We ran optB88-vdW on rev-vdW-DF2 geometries on an ordered monolayer of the carboxylic acid C8H8O2 (R-COOH → RCOO* + ½ H2, R = benzyl) on bare Ag(111) (3.97 molecules per nm², 2 per cell) (remark: this kind of calculation missed its lab check; such changes were mostly too negative; noisy by about 0.05 eV) and found that its change in work function on coating is -0.11 eV.

We ran HSE06 on a Zn-on-Al substitution neighboring a Ti-on-Al substitution (Zn_{Al}–Ti_{Al}) in AlN (charge -1, spin 1/2, about Cs symmetry, nucleus: Al with 4 N at 1.85 to 1.90 Å, 3.19 Å from the atom with the most spin, mean of 2 alike) and found that its net spin on the atom (in its Voronoi cell) is 0.004 electrons, its net s spin on the atom (in its PAW sphere) is 0.001 electrons and its net p spin on the atom (in its PAW sphere) is 0.002 electrons.

When an In atom (bonded to 6 O; 2.55 Å from the defect) at interstitial H (charge +1; as a hydroxyl; nearest metals In at 2.3 Å, In at 2.5 Å, In at 2.8 Å, In at 2.8 Å and In at 2.8 Å) in amorphous ternary oxide containing indium and gallium in a mole ratio of 2 to 1 is calculated with r2SCAN (remark: not checked against measurements; a learned potential made the glass; without the cell's charged background, about 0.2 eV higher per unit of positive charge; with the core hole its sign may differ), the initial-state In 1s binding-energy shift (relative to its element's mean in the defect-free film) is -0.08 eV and the initial-state In 1s binding-energy shift (relative to the same atom without the defect) is -0.04 eV.

We ran ωB97M-V//ωB97X-D3(BJ) on the gas-phase oxidative addition Mo(CH2CHCH2)Cp(CO) + CH4 → MoH(CH2CHCH2)(CH3)Cp(CO) and found that its Eckart tunneling factor at the highest transition state (100 °C) is 1.8, its Eckart tunneling factor at the highest transition state (200 °C) is 1.4, its Eckart tunneling factor at the highest transition state (300 °C) is 1.3 and its Eckart tunneling factor at the highest transition state (400 °C) is 1.2.